Within PBEsol, In2Al2P3As [Amm2] (on the lattice of Ga2Al2P3As) is found to have an average distance from each atom to its closest neighbor of 2.343 Å and an average of the 4 shortest interatomic distances from the In site of 2.461 Å.
Within PBE, Cs2BrI [P4/mmm, tetragonal] is found to have a static ε_r of 9.8.
MgCdZn2O4 [I4/mmm, tetragonal] was studied in PBE+D3, where its direction-averaged hole mass m_h (harmonic mean) equals 0.700 m0 and its relative energy E_rel (reference: P4/mmm ordering) equals -0.643 meV atom⁻¹.
Ta3V3C2N [P3, trigonal] was studied in SevenNet-l3i5 (machine-learned potential), where its stiffness matrix element C44 equals 93.13 GPa, its Poisson's ratio from the Hill-averaged bulk and shear moduli equals 0.353, its v_L (polycrystal) equals 5.793 km/s, its S-wave velocity of the polycrystalline material equals 2.758 km/s and its Θ_D (elastic) equals 399.2 K.
Hf4Ti2C3N3 [Pm, monoclinic] was studied in PBE, where its lattice parameter a equals 5.525 Å, its cell length b equals 3.198 Å, its cell length c equals 7.802 Å, its density equals 10.70 g/cm^3, its average distance from each atom to its closest neighbor equals 2.213 Å and its ∠(a, c) of the conventional cell equals 90.01 degrees.
When unstrained C (graphite β, rhombohedral, R-3m) is measured, a = 2.461, c = 10.061 Å (hexagonal axes). When unstrained C (hexagonal, P63/mmc) is measured, the density is 2.26 g/cm³ (293 K). rhombohedral graphite (carbon) [R-3m, rhombohedral] (-2% biaxial strain in the (0001) plane) was studied in r2SCAN+rVV10, where its lattice parameter a equals 2.408 Å, its cell length c equals 9.976 Å, its density equals 2.388 g/cm^3, its average distance from each atom to its closest neighbor equals 1.390 Å, its shortest C–X distance (X in the first shell) equals 1.390 Å and its maximum distance from C to its first-shell neighbors equals 1.390 Å.
Within PET-OMat-S (machine-learned potential), Fe3Co3Mg2C2 [P4mm, tetragonal] is found to have a V/N of 10.9 Å3/atom.
Li4NbO4 [I4/m] was studied in PBEsol, where its V/N equals 10.6 Å3/atom.